First-principles data

ZnHfO3 (space group R3c), +1% equibiaxial strain in (11-20) / PBE / energy difference ΔE with respect to the unstrained lattice: 1.822 meV atom⁻¹ / average of the two in-plane principal stresses (tension taken as positive): 2.660 GPa
Ba4InNbO8 (space group C2/m), +3% biaxial strain in the (100) plane / PBE / energy difference ΔE with respect to the unstrained lattice: 13.72 meV atom⁻¹ / average of the two in-plane principal stresses (tension taken as positive): 4.230 GPa
SnPb2Si3Ge6 (space group P31m), -1.6% equibiaxial strain in (0001) / MS2 / energy difference ΔE with respect to the unstrained lattice: 6.080 meV atom⁻¹ / average of the two in-plane principal stresses (tension taken as positive): -2.374 GPa
BiVC2 (space group P6_3mc), -1.2% equibiaxial strain in (0001) / PBE+D3(BJ) / energy difference ΔE with respect to the unstrained lattice: 4.435 meV atom⁻¹ / average of the two in-plane principal stresses (tension taken as positive): -3.587 GPa
3R-silver nickelate, under uniaxial strain of -2.4% in the [11-20] direction, other dimensions fixed / PET-OMat-S (machine-learned potential) / energy difference ΔE with respect to the unstrained lattice: 3.266 meV atom⁻¹ / uniaxial stress (+ tensile, − compressive): -3.590 GPa
HgZn3S3Te (space group Cm), uniaxial strain ε = +0.75% along [001] / PBEsol / energy difference ΔE with respect to the unstrained lattice: 0.227 meV atom⁻¹ / uniaxial stress (+ tensile, − compressive): 0.431 GPa
W3MoO12 (space group Cm), uniaxial strain ε = -2.4% along [100] / PBEsol / energy difference ΔE with respect to the unstrained lattice: 4.614 meV atom⁻¹ / uniaxial stress (+ tensile, − compressive): -4.323 GPa
Ga5Al3Se6S2 (space group P3m1), -1% equibiaxial strain in (0001) / SevenNet-0+D3(BJ) (machine-learned potential) / energy difference ΔE with respect to the unstrained lattice: 1.469 meV atom⁻¹ / average of the two in-plane principal stresses (tension taken as positive): -1.001 GPa
SnCdTe2 (space group R3m), +3% [1-100]/[11-20] shear strain / PBE+D3(BJ) / energy difference ΔE with respect to the unstrained lattice: 1.185 meV atom⁻¹ / shear stress: 0.370 GPa
RbO3Cl (space group R3m), under uniaxial strain of +1.6% in the [1-100] direction, other dimensions fixed / PBE / energy difference ΔE with respect to the unstrained lattice: 0.113 meV atom⁻¹ / uniaxial stress (+ tensile, − compressive): 0.455 GPa
rock-salt NbC (space group Fm-3m), +2.4% biaxial strain in the (001) plane, other dimensions held / MEAM (force field) / energy difference ΔE with respect to the unstrained lattice: 30.66 meV atom⁻¹ / average of the two in-plane principal stresses (tension taken as positive): 16.14 GPa
CuGaAsBr (space group I2_12_12_1), uniaxial strain ε = -0.75% along [100] / PET-OMAD-S+D3(BJ) (machine-learned potential) / energy difference ΔE with respect to the unstrained lattice: 0.141 meV atom⁻¹ / uniaxial stress (+ tensile, − compressive): -0.274 GPa
ZrV5CN5 (space group P3m1), (0001) plane strained biaxially by +2%, remaining dimensions unchanged / PET-OMat-S (machine-learned potential) / energy difference ΔE with respect to the unstrained lattice: 14.70 meV atom⁻¹ / average of the two in-plane principal stresses (tension taken as positive): 12.05 GPa
TaVO5 (space group Pmn21), -1.5% biaxial strain in the (100) plane / PBE / energy difference ΔE with respect to the unstrained lattice: 4.453 meV atom⁻¹ / average of the two in-plane principal stresses (tension taken as positive): -3.711 GPa
Mg2AsCl (space group P3m1), -1.2% equibiaxial strain in (0001) / MACE-MPA-0+D3(BJ) (machine-learned potential) / energy difference ΔE with respect to the unstrained lattice: 2.204 meV atom⁻¹ / average of the two in-plane principal stresses (tension taken as positive): -1.321 GPa
Cs2PbSnCl6 (space group P4/m), uniaxial strain ε = -2% along [110] / PET-OMAD-S+D3(BJ) (machine-learned potential) / energy difference ΔE with respect to the unstrained lattice: 1.513 meV atom⁻¹ / uniaxial stress (+ tensile, − compressive): -0.744 GPa